Computed values

Within r2SCAN+rVV10, the Ag(111) surface carrying 10.4 adsorbed fluorine atoms per nm², with no termination before adsorption (0.86 nm^2 surface supercell) (remark: a rebuilt layer, which a real surface needn't reach; from a provisional projection) is found to have a mean F-Ag ICOHP (added F bonded to 3 Ag) of -0.86 eV and a mean F-Ag bond order ICOBI (added F bonded to 3 Ag) of 0.12.